Simulation summary

formula & space group & system & theory & remark & defect formation energy [eV] \\
\hline
CdHg2S3 & #5 & V_Hg⁰, 24-atom cell, chemical potentials of the pure elements & rVV10 & - & 2.0 \\
Ba3MgO & #221 & V_O⁰, 40-atom cell, chemical potentials of the pure elements & BLYP & doubtful: it includes the strain energy of another functional's geometry & 6.8 \\
Na2SO3 & #147 & V_Na⁰ (site 3 of 3), 36-atom cell, chemical potentials of the pure elements & SevenNet-0 (machine-learned potential) & - & 1.9 \\
Ga7AlAs2Sb6 & #6 & V_Sb⁰ (site 5 of 6), 32-atom cell, chemical potentials of the pure elements & vdW-DF-cx & doubtful: it includes the strain energy of another functional's geometry & 2.2 \\
Ga7AlSb8 & #25 & V_Ga⁰ (site 3 of 5), 32-atom cell, chemical potentials of the pure elements & r2SCAN+D3(BJ)-ATM & - & 2.4 \\
Ga4AlAs5 & #8 & V_As⁰ (site 3 of 5), 30-atom cell, chemical potentials of the pure elements & PET-MAD-S 1.6 (machine-learned potential) & - & 3.6 \\
ScHf2Co4Si4 & #12 & Hf_Co⁰, 33-atom cell, chemical potentials of the pure elements & DFT-HSE06 & doubtful: it includes the strain energy of another functional's geometry & 1.2 \\
Mg2Y3CrS8 & #166 & H_i⁰, 28-atom cell, chemical potentials of the pure elements & DFT-HSE06 & doubtful: it includes the strain energy of another functional's geometry & 1.0 \\
CaCu2Bi2O4Se2 & #139 & V_Bi⁰, 33-atom cell, chemical potentials of the pure elements & DFT (LDA) & doubtful: it includes the strain energy of another functional's geometry & 7.2 \\
Hf4Ti2CN5 & #1 & V_Hf⁰ (site 2 of 4), 24-atom cell, chemical potentials of the pure elements & r2SCAN+SOC & doubtful: it includes the strain energy of another functional's geometry & 2.9 \\
Mo2SnS6 & P3m1 & neutral Sn-on-S antisite (site 4 of 6), 36-atom cell, from the pure elements & revTPSS & doubtful: it includes the strain energy of another functional's geometry & 2.5 \\
SnBiSbTe4 & - & V_Sn⁰ (site 2 of 2) in a sheet, 28-atom cell, chemical potentials of the pure elements & r2SCAN+D3(BJ)-ATM & doubtful: it includes the strain energy of another functional's geometry & 1.4 \\